{"formula": "CuAgSn", "sg": "P4/nmm, tetragonal", "case": "using the CuInSn cell parameters", "xc": "r2SCAN+rVV10", "N(E) within ~0.2 eV of EF [states/eV per atom]": 0.411}
{"formula": "CaBi2S4", "sg": "C2/m, monoclinic", "xc": "DFT (r2SCAN)", "heat of formation [eV atom⁻¹]": -1.03}
{"formula": "ordered Ga0.5Al0.5As", "sg": "P3m1, trigonal", "case": "(0001) biaxial strain, ε = +0.5%", "xc": "DFT (r2SCAN)", "strain energy [meV atom⁻¹]": 0.581, "mean in-plane normal stress in the tension-positive convention [GPa]": 0.864}
{"formula": "ScAl2N3", "sg": "P3m1", "case": "at 12 GPa", "xc": "HSE12", "calculated minimum direct band gap [eV]": 4.681}
{"formula": "Ag2CdSe4", "sg": "I41/a, tetragonal", "case": "pressurized to 4 GPa", "xc": "DFT (r2SCAN)", "remark": "doubtful: the cell's symmetry or starting geometry may have kept it from a lower structure", "change in cell volume [%]": -6.320}
{"formula": "PtAgZn2", "sg": "Fm-3m, cubic", "xc": "DFT (PBEsol)", "volume [Å^3/atom]": 14.5}
{"formula": "GaAlAsBi", "sg": "P3m1, trigonal", "xc": "hybrid DFT (HSE06)", "remark": "doubtful: it includes the strain energy of another functional's geometry", "heat of formation [eV atom⁻¹]": -0.22}
{"formula": "Au3Cu5", "sg": "Cmmm, orthorhombic", "xc": "EAM (force field)", "remark": "without LO-TO splitting", "top zone-centre optical mode [cm-1]": 208}
{"formula": "Cs2Hg3Pb2S8", "sg": "P-1", "xc": "hybrid DFT (HSE06)", "remark": "without LO-TO splitting", "top zone-centre optical mode [cm-1]": 347}
{"formula": "AgZnSH", "sg": "R-3m, rhombohedral", "xc": "hybrid DFT (HSE06)", "heat of formation [eV atom⁻¹]": -0.17}
{"formula": "Ti2Zr3WC3", "sg": "P3m1", "xc": "hybrid DFT (HSE06)", "N(E) within ~0.2 eV of EF [states/eV per atom]": 0.403}
{"formula": "GePtS2Se2", "sg": "Imm2", "xc": "DFT (PBEsol)", "CBM effective mass [m0]": 0.34}
{"formula": "NaAlPH", "sg": "P63mc, hexagonal", "xc": "DFT (LDA)", "volume [Å^3/atom]": 16.6}
{"formula": "In3PAs2", "sg": "I-4m2", "xc": "mBJ", "CBM effective mass [m0]": 0.06}
{"formula": "Hf4CN3", "sg": "P4/mmm, tetragonal", "xc": "MACE-MPA-0 (machine-learned potential)", "remark": "without LO-TO splitting", "top zone-centre optical mode [cm-1]": 517}
{"formula": "BeZnS2", "sg": "P-4m2, tetragonal", "xc": "PBEsol on HSE06 bands + spin-orbit coupling", "remark": "doubtful", "μn (directional avg., T = 300 K) [cm² V⁻¹ s⁻¹]": 137.4, "basal-plane electron mobility at 300 K [cm² V⁻¹ s⁻¹]": 112.1, "μe along c at 300 K [cm² V⁻¹ s⁻¹]": 188.0, "electron mobility (strain-plane average, 300 K) [cm² V⁻¹ s⁻¹]": 112.1, "cross-plane electron mobility (normal to the strained plane, 300 K) [cm² V⁻¹ s⁻¹]": 188.0, "300 K hole mobility μp, avg. over crystal directions [cm² V⁻¹ s⁻¹]": 78.11}
{"formula": "LaScNi2Sn2", "sg": "P-3m1, trigonal", "xc": "DFT (PBEsol)", "B0 [GPa]": 96}
{"formula": "In2MnCuF6", "sg": "Fm-3m", "xc": "OFR2", "magnetization M [μB per atom]": 0.40}
{"formula": "Zn2SSe", "sg": "P3m1", "case": "+2.25% uniaxial strain along [0001]", "xc": "DFT (LDA)", "volume [Å^3/atom]": 20.2}
{"formula": "4H-SiC", "sg": "P63mc, hexagonal", "case": "(11-20) biaxial strain, ε = -1%", "xc": "DFT (PBEsol)", "softest optical mode frequency at q = 0 (negative if unstable) [cm-1]": 186.6, "isotropic average of the lattice thermal conductivity tensor at 300 K [W/(m K)]": 460.9, "in-plane (⊥ c) lattice thermal conductivity at 300 K [W/(m K)]": 492.8, "c-axis lattice thermal conductivity at 300 K [W/(m K)]": 396.9, "orientation-averaged phonon thermal conductivity at 300 K for isotopically pure material [W/(m K)]": 522.2, "measured": "SiC (4H, P63mc): thermal conductivity = 4.8 W/(cm K) (single crystal, 5e+15 carriers per cm³, in the basal plane, 298 K, n-type, steady-state temperature difference); unstrained SiC (4H, P63mc): thermal conductivity = 4.9 W/(cm K) (300 K), thermal conductivity = 345 W/(m K) (single crystal, along c, 300 K, semi-insulating)"}
{"formula": "Al3GaSb2Bi2", "sg": "Fmm2, orthorhombic", "xc": "DFT (r2SCAN)", "average distance between Al and its 4 nearest neighbours [Å]": 2.714}
{"formula": "ordered InP0.75As0.25", "sg": "P-43m, cubic", "xc": "GFN1-xTB (tight binding)", "volume [Å^3/atom]": 26.9}
{"formula": "NaCaLuH6", "sg": "P-6, hexagonal", "xc": "hybrid DFT (HSE06)", "calculated energy band gap [eV]": 4.23}
{"formula": "CuGa2AsS2", "sg": "I-4m2, tetragonal", "xc": "AFQMC", "energy of cohesion [eV atom⁻¹]": 3.693}